- CdHg2Te3 (Cc): r2SCAN+rVV10 mean on-site interatomic force constant (IFC) for Hg 61 N/m, mean on-site interatomic force constant (IFC) for Cd 75 N/m, mean on-site interatomic force constant (IFC) for Te 103 N/m
- BaCaVO9P2 (P21/c): r2SCAN+U mean on-site interatomic force constant (IFC) for Ba 77 N/m, mean on-site interatomic force constant (IFC) for Ca 124 N/m, mean on-site interatomic force constant (IFC) for V 532 N/m, mean on-site interatomic force constant (IFC) for P 1004 N/m, mean on-site interatomic force constant (IFC) for O 327 N/m